crystal & space group & method & remark & energy of mixing from CoSi and CoGe in the Pm-3m structure [meV/atom] \\
\hline
Co$_{3}$Si$_{2}$Ge & P$\bar{3}$m1, no. 164 & RPA@PBEsol & doubtful: it includes the strain energy of another functional's geometry & 18.18 \\